Simulation summary

[optB88-vdW on rev-vdW-DF2 geometries] bare (111)-oriented copper surface, ordered monolayer of the amine C4H11N (R-NH2 → RNH2*, R = butyl) (remark: not checked against measurements; a small difference, which magnifies errors; at one density or more, not every molecule is bonded to the surface): reaction energy per additional molecule as coverage goes from 4.55 to 5.21 nm⁻² (negative if favourable) = -1.2 eV
[rev-vdW-DF2] pristine (1̄11) facet of monoclinic-phase HfO₂, ordered monolayer of the sulfonic acid C8H18O3S (R-SO3H → RSO3* + H*, R = octyl, H* on a surface anion) (remark: not checked against measurements; a small difference, which magnifies errors): reaction energy per additional molecule as coverage goes from 2.29 to 4.58 nm⁻² (negative if favourable) = -2.0 eV
[ωB97M-V//r2SCAN+rVV10] α-cristobalite SiO2(101) with 4.9 NH2 per nm², inhibitor layer of butanethiol (bound by BuSH + NH2* → C4H9S* + NH3), 1.63 nm² cell (remark: r2SCAN+rVV10 missed its lab check on layers' densities and losses; the slab has a lower form; this layer may not form): reaction energy per added molecule from 0 to 0.6 per nm² = -0.21 eV, reaction energy per added molecule from 0.6 to 1.2 per nm² = -0.24 eV, reaction energy per added molecule from 1.2 to 1.8 per nm² = -0.27 eV, reaction energy per added molecule from 1.8 to 2.5 per nm² = -0.14 eV, reaction energy per added molecule from 2.5 to 3.1 per nm² = -0.24 eV, reaction energy per added molecule from 3.1 to 3.7 per nm² = -0.35 eV
[RPBE//r2SCAN+rVV10] Mo (110), bare, inhibitor layer of benzoic acid (bound by PhCOOH → C7H5O2* + ½ H2), 1.54 nm² of surface per supercell (remark: r2SCAN+rVV10 missed its lab check on layers' densities and losses): reaction energy per added molecule from 0 to 0.7 per nm² = -2.20 eV, reaction energy per added molecule from 0.7 to 1.3 per nm² = -1.70 eV, reaction energy per added molecule from 1.3 to 2 per nm² = -1.78 eV, reaction energy per added molecule from 2 to 2.6 per nm² = -0.02 eV